First-principles data

According to r²SCAN + dilute-defect thermodynamics, Mo$_{3}$Al$_{8}$ (#12) (Mo excess of 0.2 at.%, monoclinic cell setting with β = 101°) (remark: this method missed its lab check on diffusion in compounds) has an apparent activation energy for a-axis diffusion by the Al vacancy mechanism at 300 °C, vacancy formation plus migration of 2.76 eV and an effective activation energy for Al interstitial-mediated diffusion along the a axis at 300 °C (formation + migration) of 5.83 eV.

At the RPBE level, Pt$_{7}$Li (#225) (remark: not checked against measurements) shows an electron-phonon coupling constant λ of 0.444, a λ$_{tr}$ of 0.456 and an ω$_{log}$ of 11.3 meV.

According to a collision-limit estimate on CCSD(T)//PBE0-D3(BJ), the gas-phase reaction Ni(CO)3(N2) → Ni(CO)2(N2) + CO (remark: not checked against measurements) has an upper-bound log10 k(p→∞) at 200 °C, with k in s⁻¹ of 4.9, an upper-bound log10 k(p→∞) at 300 °C, with k in s⁻¹ of 7.2 and an upper-bound log10 k(p→∞) at 400 °C, with k in s⁻¹ of 8.7.

According to RPBE//r²SCAN+rVV10, the etch step (*NH)(*O)SiF2 + HF(g) + HF(g) → (*O)SiF3···*NH2 + HF(g) (HF adding across the Si-N back bond, with a second HF as the proton's relay; once the site has reacted with 1 HF) on amorphous Si$_{2}$N$_{2}$O surface with 1.7 NH$_{2}$/nm², 3.4 OH/nm² and 3.4 NH/nm² (1.18 nm² cell, at the silicon atom that initially has bonds of 1.58 and 1.60 Å to fluorine, 1.62 Å to oxygen and 1.68 Å to nitrogen) (remark: not checked against measurements; its edge-sharing tetrahedra may be unusually reactive; one patch of a glass that a learned potential made; one site of one small amorphous model; the surface is metastable, as it has a lower form) has an E$_{rxn}$ (non-interacting products minus non-interacting reactants) of 0.19 eV, a reaction energy before product desorption (relative to isolated reactants) of -0.09 eV and a desorption energy of the gas-phase product of 0.28 eV.

At the r²SCAN+rVV10 level, a full inhibitor layer of 1,2-ethanedithiol (bound by ethanedithiol → C2H5S2* + ½ H2) on bare Ru(0001) surface (3.2 molecules per nm² in a 1.57 nm² surface cell) (remark: this method missed its lab check on layers' densities and losses) shows an average reaction energy per molecule of -3.44 eV and a reaction energy of putting back the most weakly held molecule of -3.24 eV.

At the HSE06 on r²SCAN geometries level, an O atom (bonded to 1 Ga and 3 Zn; 2.81 Å from the defect) at an O vacancy (charge +2; the missing O was bonded to 1 In, 1 Ga and 2 Zn; nearest metals Zn at 1.8 Å, In at 2.1 Å, Zn at 2.5 Å, Ga at 2.7 Å and Zn at 3.1 Å) in amorphous In-Ga-Zn oxide (In:Ga:Zn = 2:1:3) (remark: such values missed their lab check; a learned potential made the glass; includes a lasting rearrangement of the glass) shows a ¹⁷O quadrupole coupling constant (C_Q) of 2.97 MHz.

At the LAK on r²SCAN geometries level, an O atom (bonded to 2 In and 1 Ga; 2.49 Å from the defect) at interstitial H (charge +1; as a hydroxyl; nearest metals Ga at 2.4 Å, In at 2.7 Å, Ga at 2.8 Å, Ga at 3.0 Å and In at 3.2 Å) in amorphous In-Ga oxide (In:Ga = 2:1) (remark: such values missed their lab check; a learned potential made the glass) shows a ¹⁷O quadrupole coupling constant (C_Q) of 5.56 MHz.

At the r²SCAN+rVV10 level, the IrO$_{2}$/AlN/IrO$_{2}$ stack in short circuit ((0001)-oriented wurtzite film, O-terminated (101) electrodes) (8 cation planes thick, rutile IrO2 strained to fit the film, single domain, planes counted from the interface that the polarization points away from) (remark: not checked against measurements; an electrode reconstructed; an interface reacted) shows a cation ⟨q$_{Bader}$⟩ in cation layer 7 of 2.40 e and a cation ⟨q$_{Bader}$⟩ in cation layer 8 of 2.38 e.

At the optB88-vdW//rev-vdW-DF2 level, cyclo[CH(CH3)CH2CH2CH2CH2] adsorbed on Sc/Si-terminated ScSi(010) (axes c < a < b) (remark: the same calculation in rev-vdW-DF2 missed its lab check) shows a chemisorption or physisorption energy (negative if bound) of -0.75 eV and a formation energy ΔE$_{f}$ with respect to gaseous CH$_{4}$ and H$_{2}$ of 3.28 eV.

At the r2SCAN meta-GGA level, aluminum at a substitutional site neighboring fluorine in an interstitial position in Si-I (charge 0, C1 symmetry, atom: the defect's Al, with 1 F and 3 Si as neighbours) shows a single-atom spring constant k$_{max}$ along the stiffest direction with all other atoms clamped of 13.9 eV/Å², a second-largest eigenvalue of the single-atom Hessian (all other atoms frozen) of 13.5 eV/Å² and an on-site IFC (softest axis, other atoms fixed) of 13.1 eV/Å².

At the PBEsol ΔSCF on r²SCAN+rVV10 geometries level, a surface Mo atom (bonded to O and 10 Mo, and to Cl of the adsorbate; 1.1 Å below the adsorbate-free surface's top heavy atom; one of 4 alike) beside reacted Cl2 (split into 2 × Cl (on Mo)) on Mo(110) surface with a 1/2 ML (2×1) oxygen overlayer in threefold sites (at a coverage of 0.89/nm²) (remark: other products may be lower) shows a Mo 3d5/2 core-electron binding energy (CEBE) from E$_{F}$ on a scale anchored to one measured line of 228.04 eV and a XPS chemical shift of Mo 3d5/2 from the substrate component of 0.14 eV.

According to r2SCAN meta-GGA, Mn at the symmetric Σ11 (113)[1$\bar{1}$0] tilt GB in face-centered cubic Rh (1.19 solute atoms/nm²) (remark: this method missed its lab check) has a segregation energy at the most stable site, relative to the most stable site in bulk Rh (negative = bound) of -0.08 eV.

At the r²SCAN on r²SCAN+rVV10 geometries level, a Cl atom (in BCl2; bonded to B, and to Al of the surface; one of 2 alike) of reacted BCl3 (split into BCl2 (on Al and O) and Cl (on Al)) on bare, unpassivated (0001) surface of the α polymorph of Al$_{2}$O$_{3}$ (at a coverage of 0.73/nm²) (remark: other products may be lower) shows a Bader atomic charge q(Cl) in the electronic ground state of -0.72 e, a Bader charge on Cl in the core-hole state, including the charge of the hole of 0.01 e, a core-hole-induced increase in the adsorbate's Bader electron count (overestimates CT) of 0.20 and a max–min spread in initial-state Cl 2p3/2 chemical shifts among like atoms of 0.22 eV.

According to ωB97M-V//ωB97X-D3(BJ), the gas-phase dissociation SiMe(OEt)2⁺ → SiMe(OEt) + OEt⁺ (rearranged) (remark: not checked against measurements) has a D(0 K) of 3.78 eV.

According to scalar-relativistic r²SCAN, an isolated pair of neutral Cr and Co atoms (lowest electronic state found) has an energy difference ΔE between the second-lowest and lowest electronic configurations found at a separation of 1.4 Å of 0.13 eV, an energy difference ΔE between the second-lowest and lowest electronic configurations found at a separation of 1.5 Å of 0.06 eV, an energy difference ΔE between the second-lowest and lowest electronic configurations found at a separation of 1.6 Å of 0.08 eV, an energy difference ΔE between the second-lowest and lowest electronic configurations found at a separation of 1.8 Å of 0.05 eV and an energy difference ΔE between the second-lowest and lowest electronic configurations found at a separation of 2 Å of 0.03 eV.

According to CCSD(T)//ωB97X-D3(BJ), the reaction W(O)H$_{2}$(g) + e⁻ → W(O)H⁻(g) + H(g) (remark: not checked against measurements; some of this molecule's thresholds have a large triples correction) has an E$_{th}$ (thermochemical, 0 K) of 1.79 eV.

According to harmonic transition-state theory on optB88-vdW//rev-vdW-DF2, the reaction CH3NC* → CH2NC* + H* on W(110) (remark: the same calculation in rev-vdW-DF2 missed its lab check on barriers) has a log10 of the forward rate coefficient in s⁻¹ at 200 °C of 3.7, a log10 of the forward rate coefficient in s⁻¹ at 300 °C of 5.2, a log10 of the forward rate coefficient in s⁻¹ at 400 °C of 6.3 and a log10 of the reverse rate constant in s⁻¹ at 300 °C, per site at unit coverages of 5.5.

At the LAK on r²SCAN geometries level, an H atom (of a hydroxyl; nearest O at 1.014 and 1.55 Å; its O has Ga at 1.85 Å (which has 4 O), Zn at 1.93 Å (4 O)) at interstitial H (charge -1; as a hydroxyl; nearest metals Ga at 2.3 Å, Zn at 2.5 Å, Ga at 2.7 Å, Ga at 2.8 Å and Zn at 3.0 Å) in InGaZnO$_{4}$ in a low-density amorphous state at 4.75 g/cm³ (remark: such values missed their lab check, which had only other elements; a learned potential made the glass; it may ionize in a larger cell; metals trap two of the electrons, and in HSE06 such forms are almost never as stable as charge +1; includes a lasting rearrangement of the glass) shows a ²H NMR quadrupolar coupling parameter C_Q of 0.158 MHz and an asymmetry parameter of the nuclear quadrupole interaction of 0.20.

At the HSE06 hybrid DFT level, the nitrogen vacancy neighboring the silicon vacancy in β-Si$_{3}$N$_{4}$ (N site in a shell of 3 Si, mean radius 1.74 Å, charge states 0 and -1 with net moments of 1 μB and 0 μB respectively, the 0 state being metastable) shows a (0/−1) defect level above the top of the valence band of 1.20 eV and a (0/−1) defect level below the bottom of the conduction band of 4.57 eV.

At the ωB97M(2)//PBE0-D3(BJ) level, the gas-phase reaction SiCl(OMe)3 → SiCl(OMe)2 + OMe (remark: not checked against measurements) shows a bond dissociation enthalpy at 298 K of 513.9 kJ/mol.

According to HSE06 (partly with r²SCAN force constants) + T-matrix and Boltzmann transport, a hydrogen substitutional on nitrogen in wurtzite AlN (q = -1, S = 1/2, H relaxed into an interstitial-vacancy-like geometry, no electron-phonon scattering, orientational average) (remark: the same calculation in r2SCAN missed its lab check on dopants that give free carriers; the defect's scattering is probably a little low; leaves out scattering by the defect's spin or reorientation; the change in the bonds probably reaches beyond the atoms calculated; from a small supercell, whose images affect the defect strongly; rough, as a distortion around the defect is nearly unstable) has a κ$_{L}$ at 300 K with 1 × 10¹⁷ defects/cm³ of 338 W m⁻¹ K⁻¹, a phonon heat conductivity for 1 × 10¹⁸ defects per cubic centimetre at 300 K of 321 W m⁻¹ K⁻¹, a phononic thermal conductivity at 300 K with 1 × 10¹⁹ defects per cubic centimetre of 243 W m⁻¹ K⁻¹ and a κ$_{latt}$(300 K) at a defect concentration of 1×10²⁰ cm⁻³ of 104 W m⁻¹ K⁻¹.

According to r2SCAN meta-GGA, S on Cu's site at the extrinsic stacking fault on (111) in Cu (Fm-3m) has a Bader charge of S at the site nearest the fault plane of -0.75 e, a d$_{min}$(S–X) at the site nearest the fault plane, X = any neighboring atom of 2.557 Å, a net atomic charge of S from Bader analysis, far from the fault of -0.75 e, a shortest interatomic distance to S at a site far from the fault of 2.559 Å and a relaxation volume at a bulk-like site far from the fault plane of 4.0 Å³.

According to LAK on r²SCAN geometries, SiC (polytype 4H, P63mc) with 3.8×10²⁰ cm⁻³ of Sn impurities at 0.781% occupancy of the C sublattice (neutral dopant in a periodic supercell, hexagonal site with 4 Si neighbors, undoped r2SCAN lattice parameters, 3m site symmetry, without SOC) (remark: not checked against measurements; another form is close in energy, and other methods may prefer it; other states lie between the host-like edges) has a theoretical gap between occupied and unoccupied bands of the doped supercell at the sampled k-points of 1.841 eV.

According to r²SCAN with HSE06 band edges, palladium in an interstitial position in α-quartz SiO$_{2}$ (#154) (Δμ$_{i}$ = 0 for all elements, relative to the elemental phases) (remark: a lower state may be missing; not checked against measurements) has a defect formation energy at mid-gap of 3.55 eV and a preferred defect charge q with the electron chemical potential at mid-gap of 1 e.

According to HSE06 on r²SCAN+rVV10 geometries, wurtzite-structure GaN with 33.3% of its cation sites occupied by Y ((0001) film, biaxial strain ε = -2%, one quasi-random cation arrangement in a Ga$_{32}$Y$_{16}$N$_{48}$ cell) (remark: this method missed its lab check) has a theoretical bandgap (counting any defect levels) of 3.13 eV.

According to transition-state theory on optB88-vdW//r²SCAN+rVV10 (no better than guessing on published processes), the initial uptake of bis(ethylcyclopentadienyl)ruthenium after the inhibitor 1,3-dimethylimidazol-2-ylidene (100 Pa; a layer with a one-molecule gap in each cell wherever it stays) on bare Ru(0001) versus amorphous Si$_{3}$N$_{4}$ with surface densities of 4.3 nm⁻² NH$_{2}$ and 4.3 nm⁻² NH (gas-phase precursor at a pressure of 10 Pa) (remark: r2SCAN+rVV10 missed its lab check on sticking probabilities; first steps on ideal surfaces, not a film's selectivity; one patch of a glass that a learned potential made; the slab has a lower form; this approach missed its lab check on selectivity; uptake on Ru(0001) is rough; uptake on Si3N4 is rough) has a decadic logarithm of the uptake rate ratio r(Ru(0001))/r(Si$_{3}$N$_{4}$) at 150 °C of 15.9, a decadic logarithm of the uptake rate ratio r(Ru(0001))/r(Si$_{3}$N$_{4}$) at 250 °C of 12.8 and a decadic logarithm of the uptake rate ratio r(Ru(0001))/r(Si$_{3}$N$_{4}$) at 350 °C of 10.8.

At the r2SCAN meta-GGA level, an O atom (bonded to 4 Zn; 3.73 Å from the defect) at interstitial H (charge +1; as a hydroxyl; nearest metals Zn at 2.2 Å, Zn at 2.4 Å, Zn at 2.5 Å, In at 2.6 Å and In at 2.7 Å) in amorphous indium zinc oxide with an atomic In:Zn ratio of 1:1 (remark: not checked against measurements; a learned potential made the glass; includes a lasting rearrangement of the glass; without the cell's charged background, about 0.2 eV higher per unit of positive charge; with the core hole its sign may differ) shows an initial-state O 1s core-level binding energy shift relative to the O average in the defect-free film of 0.23 eV and an O 1s binding energy shift in the initial-state approximation, relative to the same atom without the defect of 0.22 eV.

At the rev-vdW-DF2 level, an adlayer of atomic N on Al-terminated Al3Ta(110) (1.4 nm² cell) (remark: the surface itself rearranges; lies above a mixture of thinner and denser layers in rev-vdW-DF2) shows a work function of the adsorbate-covered surface at 4.3 per nm² of 4.04 eV and a work function of the adsorbate-covered surface at 6.5 per nm² of 4.23 eV.

At the one-shot HSE06 on r²SCAN+rVV10 orbitals and geometries level, a free-standing (100) slab of polar orthorhombic (Pca21) ZrO$_{2}$ with 6 cation layers (polar axis: c, surface substitution: O by NH, 2 per face, cell area: 26 Å²) (remark: not checked against measurements; sensitive to the arrangement of H) shows a shift in bulk-based ionization potential from the bare-slab value (averaged over both surfaces) of -1.86 eV.

According to r²SCAN with HSE06 band edges, ruthenium in an interstitial position in cubic BP (remark: a lower state may be missing; a charge may not be stable) has a maximum stable charge state, q$_{max}$ of 2 e.

At the r2SCAN meta-GGA level, fluorine in an interstitial position in WSi$_{2}$ (#139) (remark: not checked against measurements) shows a formation energy relative to the most stable F site in the extreme W-rich limit, where a native defect has zero formation energy of 3.95 eV, a formation energy relative to the most stable F site in the extreme Si-rich limit, where a native defect has zero formation energy of 4.57 eV and a relative formation energy of F (most stable site = 0) at chemical potentials midway between the two limits of 2.57 eV.

At the r²SCAN+rVV10 level, the reaction Ru(tmm)(CO)3 → Ru(tmm)(CO)2* + CO (Ru(tmm)(CO)3 = tricarbonyl(trimethylenemethane)ruthenium) at a full inhibitor layer of 3-hexyne (bound by hexyne + H* → C6H11*; 2.8 per nm²) on Cu$_{2}$O(100) with bridging OH at an areal density of 5.6/nm², standing in for copper's native oxide (1.43 nm² supercell) (remark: an unconfirmed saddle) shows a Bader charge of the reacting O atom at the transition state of -1.17 e, a Bader charge of the reacting Ru atom at the transition state of 0.84 e and a Bader charge of the reacting C atom at the transition state of 1.02 e.